{"formula": "Na2UF6", "sg": "P4/nmm", "lab value": "Na2UF6 (α, cubic fluorite, Fm-3m): density = 5.08 g/cm³ (X-ray diffraction)", "xc": "r²SCAN+U", "crystal density [g/cc]": 5.38, "energy relative to competing phases [meV atom⁻¹]": 74}
{"formula": "Cs7Cu2Cl11", "sg": "P-1", "xc": "r²SCAN+rVV10", "crystal density [g/cc]": 3.91, "energy relative to competing phases [meV atom⁻¹]": 56, "cohesive energy [eV/atom]": 3.27}
{"formula": "post-perovskite Fe2O3", "sg": "Cmcm", "lab value": "Fe2O3 (hematite, R-3c): density = 5.26 g/cm³ (specific gravity)", "xc": "r²SCAN+U", "crystal density [g/cc]": 5.55, "energy relative to competing phases [meV atom⁻¹]": 176}
{"formula": "K4Au7Ge2", "sg": "R-3m", "xc": "DFT-PBE", "crystal density [g/cc]": 7.81, "energy relative to competing phases [meV atom⁻¹]": -49, "cohesive energy [eV/atom]": 2.84, "total DOS at the Fermi energy [per eV per atom]": 0.275}
{"formula": "H2SeCl2O4", "sg": "Cm", "xc": "r²SCAN+D4", "crystal density [g/cc]": 2.57}
{"formula": "Cs3AgSn4", "sg": "Pmmn", "xc": "DFT-r2SCAN", "crystal density [g/cc]": 4.60, "energy relative to competing phases [meV atom⁻¹]": -32, "cohesive energy [eV/atom]": 2.60}
{"formula": "PbCO3", "sg": "Pmmn", "lab value": "PbCO3 (Pnma): cohesive energy = 2358.3 kJ/mol (standard enthalpy of atomisation at 298 K); PbCO3 (cerussite, Pnma): density = 6.582 g/cm³ (299 K, X-ray)", "xc": "r²SCAN+rVV10", "crystal density [g/cc]": 7.34, "energy relative to competing phases [meV atom⁻¹]": 68, "cohesive energy [eV/atom]": 5.33}
{"formula": "MnRuO4", "sg": "P21/c", "xc": "r²SCAN+U", "crystal density [g/cc]": 6.12}
{"formula": "YMnAl", "sg": "Amm2", "xc": "DFT-r2SCAN", "crystal density [g/cc]": 4.44, "energy relative to competing phases [meV atom⁻¹]": 68, "cohesive energy [eV/atom]": 3.96, "total DOS at the Fermi energy [per eV per atom]": 0.29}
{"formula": "V5CoB12", "sg": "P6/mmm", "xc": "DFT-r2SCAN", "crystal density [g/cc]": 5.27, "energy relative to competing phases [meV atom⁻¹]": 69, "cohesive energy [eV/atom]": 6.30, "total DOS at the Fermi energy [per eV per atom]": 0.35}
{"formula": "YHBr", "sg": "R-3m", "xc": "r²SCAN+rVV10", "crystal density [g/cc]": 4.65, "cohesive energy [eV/atom]": 4.18, "total DOS at the Fermi energy [per eV per atom]": 0.147}
{"formula": "Co3Fe2Cl12", "sg": "P-31m", "xc": "r²SCAN+U", "crystal density [g/cc]": 2.97, "energy relative to competing phases [meV atom⁻¹]": 0}
{"formula": "RbLuHf2O6", "sg": "Pmc2_1", "xc": "DFT-r2SCAN", "crystal density [g/cc]": 8.99, "energy relative to competing phases [meV atom⁻¹]": 49, "cohesive energy [eV/atom]": 6.94}
{"formula": "CuFeCl6", "sg": "P2/c", "xc": "r²SCAN+U", "crystal density [g/cc]": 2.33, "energy relative to competing phases [meV atom⁻¹]": 76}
{"formula": "ordered Rb0.5K0.5Sn", "sg": "Cc", "xc": "DFT-r2SCAN", "crystal density [g/cc]": 3.57, "energy relative to competing phases [meV atom⁻¹]": 8, "cohesive energy [eV/atom]": 2.40}
{"formula": "rock-salt CsBr", "lab value": "CsBr (CsCl structure, Pm-3m): density = 4.45 g/cm³ (293 K, X-ray); CsBr (Pm-3m): cohesive energy = 591 kJ/mol (heats of formation)", "xc": "r²SCAN+rVV10", "crystal density [g/cc]": 3.75, "energy relative to competing phases [meV atom⁻¹]": 42, "cohesive energy [eV/atom]": 3.15}
{"formula": "Cs6I5", "sg": "C2/m", "xc": "DFT-r2SCAN", "crystal density [g/cc]": 3.37, "energy relative to competing phases [meV atom⁻¹]": 22, "cohesive energy [eV/atom]": 2.54}
{"formula": "Cu2V2F15", "sg": "P-1", "xc": "r²SCAN+U", "crystal density [g/cc]": 3.43}
{"formula": "ordered Cs0.375Rb0.25Na0.375Br", "sg": "Pmmm", "xc": "r²SCAN+rVV10", "crystal density [g/cc]": 3.67, "cohesive energy [eV/atom]": 3.08}
{"formula": "K2Se3", "sg": "Cmc2_1", "lab value": "density = 3.31 g/cm³ (directly measured, not X-ray density)", "xc": "r²SCAN+rVV10", "crystal density [g/cc]": 3.51, "energy relative to competing phases [meV atom⁻¹]": -40, "cohesive energy [eV/atom]": 2.95}
{"formula": "CaO2", "sg": "P-1", "case": "no spin", "lab value": "CaO2 (I4/mmm): density = 3.23 g/cm³", "xc": "DFT-r2SCAN", "crystal density [g/cc]": 3.20, "cohesive energy [eV/atom]": 4.73}
{"formula": "LaCo2B2C", "sg": "I4/mmm", "case": "no spin", "xc": "DFT-r2SCAN", "crystal density [g/cc]": 7.01, "cohesive energy [eV/atom]": 5.84, "total DOS at the Fermi energy [per eV per atom]": 0.71}
{"formula": "VNBr2", "sg": "Pmmn", "xc": "r²SCAN+rVV10", "crystal density [g/cc]": 3.50, "energy relative to competing phases [meV atom⁻¹]": 30, "cohesive energy [eV/atom]": 4.17}
{"formula": "GeNCl", "sg": "Pca2_1", "xc": "rev-vdW-DF2", "crystal density [g/cc]": 3.40, "energy relative to competing phases [meV atom⁻¹]": 8}